DFT results

crystal & space group & case & theory & remark & result \\
\hline
alpha-TeO$_2$ & P4$_1$2$_1$2, #92 & F$_{O}$ & r²SCAN with HSE06 band edges & this method missed its lab check on levels & zero-phonon line for hole capture in charge state -1 2.68 eV; lattice reorganization energy λ (h⁺ capture, initial q = -1) 0.89 eV; average phonon energy for hole capture in charge state -1 49 meV; Huang–Rhys factor (lower bound) for hole capture in the -1 charge state 18.2; classical NMP hole-capture barrier (initial charge state -1) 0.90 eV; free-to-bound emission linewidth at 300 K (hole capture in charge state -1) 0.57 eV \\
ordered Hf$_{0.5}$Zr$_{0.5}$O$_2$ & Cmmm, #65 & Au$_{Hf}$ & DD-RSH-CAM & - & zero-phonon transition energy for electron capture by the q = -1 defect 3.25 eV; Franck–Condon shift for electron capture at charge -1 1.64 eV; average vibrational quantum for electron capture by a centre of charge -1 78 meV; Huang–Rhys factor (lower bound) for electron capture in the -1 charge state 20.9; classical activation energy for non-radiative electron capture by a centre of charge -1 0.40 eV; luminescence band maximum for radiative capture of an electron by the defect with charge -1 1.61 eV \\
ordered Ge$_{0.25}$Si$_{0.75}$ & P$\bar{4}$m2, #115 & Fe$_{i}$, chemically ordered alloy & DD-RSH-CAM & a lower state may be missing; a charge may not be stable; this method missed its lab check on levels & zero-phonon transition energy for electron capture by the q = +2 defect 0.72 eV; Franck–Condon shift for electron capture at charge +2 0.08 eV; average vibrational quantum for electron capture by a centre of charge +2 33 meV; Huang–Rhys factor (lower bound) for electron capture in the +2 charge state 2.3; classical activation energy for non-radiative electron capture by a centre of charge +2 1.37 eV; luminescence band maximum for radiative capture of an electron by the defect with charge +2 0.65 eV \\
ZnTe & F$\bar{4}$3m, #216 & Si$_{Zn}$ & DD-RSH-CAM & a charge may not be stable & zero-phonon transition energy for electron capture by the q = +1 defect 1.61 eV; Franck–Condon shift for electron capture at charge +1 0.54 eV; luminescence band maximum for radiative capture of an electron by the defect with charge +1 1.07 eV; free-to-bound emission linewidth at 300 K (electron capture in charge state +1) 0.40 eV \\
InAl7N8 & Cm & Ta on In's site, an ordered alloy & HSE06 & - & zero-phonon line for hole capture in charge state +1 3.37 eV; lattice reorganization energy λ (h⁺ capture, initial q = +1) 0.72 eV; average phonon energy for hole capture in charge state +1 90 meV; Huang–Rhys factor (lower bound) for hole capture in the +1 charge state 7.9; classical NMP hole-capture barrier (initial charge state +1) 2.46 eV; vertical emission energy for radiative hole capture by the +1 state 2.65 eV \\
ZnInGaO4 & R3m & Rh on In's site & DD-RSH-CAM & - & zero-phonon transition energy for electron capture by the q = +1 defect 2.47 eV; Franck–Condon shift for electron capture at charge +1 0.82 eV; average vibrational quantum for electron capture by a centre of charge +1 70 meV; Huang–Rhys factor (lower bound) for electron capture in the +1 charge state 11.6; classical activation energy for non-radiative electron capture by a centre of charge +1 0.83 eV; luminescence band maximum for radiative capture of an electron by the defect with charge +1 1.65 eV \\
Al$_7$BN$_8$ & Cm, #8 & O$_{i}$, chemically ordered alloy & r²SCAN with HSE06 band edges & a lower state may be missing; the guest may have taken a host atom's site & zero-phonon transition energy for electron capture by the q = +1 defect 3.18 eV; Franck–Condon shift for electron capture at charge +1 1.20 eV; average vibrational quantum for electron capture by a centre of charge +1 91 meV; Huang–Rhys factor (lower bound) for electron capture in the +1 charge state 13.2; classical activation energy for non-radiative electron capture by a centre of charge +1 0.82 eV; free-to-bound emission linewidth at 300 K (electron capture in charge state +1) 0.80 eV \\
ScAl7N8 & Cm & interstitial As, an ordered alloy & r²SCAN with HSE06 band edges & a lower state may be missing; an unsure finite-size correction & zero-phonon transition energy for electron capture by the q = +3 defect 2.92 eV; Franck–Condon shift for electron capture at charge +3 1.57 eV; free-to-bound emission linewidth at 300 K (electron capture in charge state +3) 0.72 eV \\
c-BAs & - & Mo$_{i}$ & HSE06 & a lower state may be missing; this method missed its lab check on levels & zero-phonon transition energy for electron capture by the q = +1 defect 1.29 eV; Franck–Condon shift for electron capture at charge +1 0.10 eV; average vibrational quantum for electron capture by a centre of charge +1 44 meV; Huang–Rhys factor (lower bound) for electron capture in the +1 charge state 2.2; classical activation energy for non-radiative electron capture by a centre of charge +1 3.74 eV; luminescence band maximum for radiative capture of an electron by the defect with charge +1 1.20 eV \\
3R-MoS$_2$ & - & Ru$_{i}$ & HSE06 & a lower state may be missing; a charge may not be stable; this method missed its lab check on levels & zero-phonon transition energy for electron capture by the q = +1 defect 0.69 eV; Franck–Condon shift for electron capture at charge +1 0.09 eV; average vibrational quantum for electron capture by a centre of charge +1 24 meV; Huang–Rhys factor (lower bound) for electron capture in the +1 charge state 3.7; classical activation energy for non-radiative electron capture by a centre of charge +1 1.01 eV; luminescence band maximum for radiative capture of an electron by the defect with charge +1 0.60 eV \\
4H-SiC & P63mc & vanadium (V, which isn't a vacancy) on Si's site, on the 2a site with 4 C neighbours at a mean 1.88 Å & HSE06 & this method missed its lab check on levels & zero-phonon line for hole capture in charge state -1 1.95 eV; lattice reorganization energy λ (h⁺ capture, initial q = -1) 0.39 eV; average phonon energy for hole capture in charge state -1 92 meV; Huang–Rhys factor (lower bound) for hole capture in the -1 charge state 4.3; classical NMP hole-capture barrier (initial charge state -1) 1.52 eV; vertical emission energy for radiative hole capture by the -1 state 1.55 eV \\
2H-WSe$_2$ & - & Ti$_{i}$ & r²SCAN+rVV10 with HSE06 band edges & a lower state may be missing & zero-phonon line for hole capture in charge state +1 0.90 eV; lattice reorganization energy λ (h⁺ capture, initial q = +1) 0.05 eV; free-to-bound emission linewidth at 300 K (hole capture in charge state +1) 0.13 eV \\
zinc-blende InAs & F-43m & Sr on In's site & HSE06 & this method missed its lab check on levels & zero-phonon line for hole capture in charge state -1 0.24 eV \\
cubic InP & F$\bar{4}$3m, #216 & Cr$_{In}$ & r²SCAN+rVV10 with HSE06 band edges & this method missed its lab check on levels & zero-phonon transition energy for electron capture by the q = +1 defect 0.92 eV \\
ZrO$_2$ & Pca2$_1$, #29 & N$_{O}$, lattice site of multiplicity 4 and Wyckoff letter a, bonded to 3 Zr and 1 O, bond lengths averaging 2.23 Å & DD-RSH-CAM & a charge may not be stable; this method missed its lab check on levels & zero-phonon transition energy for electron capture by the q = 0 defect 3.60 eV; Franck–Condon shift for electron capture at charge 0 1.28 eV; average vibrational quantum for electron capture by a centre of charge 0 56 meV; Huang–Rhys factor (lower bound) for electron capture in the 0 charge state 23.0; classical activation energy for non-radiative electron capture by a centre of charge 0 1.05 eV; luminescence band maximum for radiative capture of an electron by the defect with charge 0 2.32 eV \\
B4 ZnO & - & Fe$_{i}$ & DD-RSH-CAM & a lower state may be missing; this method missed its lab check on levels & zero-phonon line for hole capture in charge state +2 2.26 eV; lattice reorganization energy λ (h⁺ capture, initial q = +2) 1.50 eV; vertical emission energy for radiative hole capture by the +2 state 0.76 eV; free-to-bound emission linewidth at 300 K (hole capture in charge state +2) 0.76 eV \\
ordered In$_{0.75}$Al$_{0.25}$As & P$\bar{4}$3m, #215 & Sn$_{As}$, chemically ordered alloy & DD-RSH-CAM & this method missed its lab check on levels & zero-phonon transition energy for electron capture by the q = 0 defect 0.59 eV; Franck–Condon shift for electron capture at charge 0 0.20 eV; average vibrational quantum for electron capture by a centre of charge 0 21 meV; Huang–Rhys factor (lower bound) for electron capture in the 0 charge state 9.6; classical activation energy for non-radiative electron capture by a centre of charge 0 0.19 eV; luminescence band maximum for radiative capture of an electron by the defect with charge 0 0.39 eV \\
wurtzite CdSe & P6$_3$mc, #186 & O$_{i}$ & DD-RSH-CAM & a lower state may be missing; this method missed its lab check on levels & zero-phonon transition energy for electron capture by the q = +1 defect 1.57 eV; Franck–Condon shift for electron capture at charge +1 0.66 eV; average vibrational quantum for electron capture by a centre of charge +1 51 meV; classical activation energy for non-radiative electron capture by a centre of charge +1 0.32 eV; luminescence band maximum for radiative capture of an electron by the defect with charge +1 0.91 eV; free-to-bound emission linewidth at 300 K (electron capture in charge state +1) 0.50 eV \\
rhombohedral LiNbO$_3$ & R3c, #161 & Mo$_{Li}$ & r²SCAN with HSE06 band edges & an unsure finite-size correction & zero-phonon line for hole capture in charge state +4 2.70 eV; lattice reorganization energy λ (h⁺ capture, initial q = +4) 1.02 eV; average phonon energy for hole capture in charge state +4 72 meV; Huang–Rhys factor (lower bound) for hole capture in the +4 charge state 14.2; classical NMP hole-capture barrier (initial charge state +4) 0.69 eV; free-to-bound emission linewidth at 300 K (hole capture in charge state +4) 0.68 eV \\
cubic Sc2O3 & Ia-3 & interstitial As & r²SCAN with HSE06 band edges & a lower state may be missing; an unsure finite-size correction & zero-phonon line for hole capture in charge state +2 2.98 eV; lattice reorganization energy λ (h⁺ capture, initial q = +2) 2.07 eV; average phonon energy for hole capture in charge state +2 35 meV; Huang–Rhys factor (lower bound) for hole capture in the +2 charge state 58.9; classical NMP hole-capture barrier (initial charge state +2) 0.10 eV; free-to-bound emission linewidth at 300 K (hole capture in charge state +2) 0.83 eV \\
ordered Ga$_{0.125}$Al$_{0.875}$N & Cm, #8 & Mg$_{Ga}$, chemically ordered alloy & DD-RSH-CAM & this method missed its lab check on levels & zero-phonon transition energy for electron capture by the q = 0 defect 4.73 eV; Franck–Condon shift for electron capture at charge 0 0.87 eV; average vibrational quantum for electron capture by a centre of charge 0 74 meV; Huang–Rhys factor (lower bound) for electron capture in the 0 charge state 11.8; classical activation energy for non-radiative electron capture by a centre of charge 0 4.29 eV; luminescence band maximum for radiative capture of an electron by the defect with charge 0 3.86 eV \\
zinc-blende Ge$_{0.5}$Si$_{0.5}$ & - & Co$_{Si}$ & r²SCAN with HSE06 band edges & this method missed its lab check on levels & zero-phonon transition energy for electron capture by the q = 0 defect 0.58 eV \\
cubic Y$_2$O$_3$ & - & Zn$_{Y}$, Wyckoff 24d, CN = 6 (O), d$_{avg}$ = 2.28 Å & DD-RSH-CAM & a charge may not be stable; this method missed its lab check on levels & zero-phonon transition energy for electron capture by the q = 0 defect 4.69 eV; Franck–Condon shift for electron capture at charge 0 1.44 eV; average vibrational quantum for electron capture by a centre of charge 0 48 meV; Huang–Rhys factor (lower bound) for electron capture in the 0 charge state 29.9; classical activation energy for non-radiative electron capture by a centre of charge 0 1.84 eV; luminescence band maximum for radiative capture of an electron by the defect with charge 0 3.26 eV \\
bixbyite In$_2$O$_3$ & - & Rh$_{In}$, substitutional site 8a, coordination number 6 with O ligands, mean bond length at the site 2.18 Å & HSE06 & - & zero-phonon line for hole capture in charge state 0 1.39 eV; lattice reorganization energy λ (h⁺ capture, initial q = 0) 0.66 eV; average phonon energy for hole capture in charge state 0 62 meV; Huang–Rhys factor (lower bound) for hole capture in the 0 charge state 10.5; classical NMP hole-capture barrier (initial charge state 0) 0.20 eV; vertical emission energy for radiative hole capture by the 0 state 0.73 eV \\